Calculated properties

Ba6RhS [R-3, no. 148] by r2SCAN => plasma frequency 1.41 eV, rms Fermi velocity 2.31 ×10⁵ m/s, resistivity times mean free path 61.7 ×10⁻¹⁶ Ω m², lowest plasma frequency 1.28 eV, highest plasma frequency 1.47 eV, resistivity times mean free path along best axis 54.9 ×10⁻¹⁶ Ω m²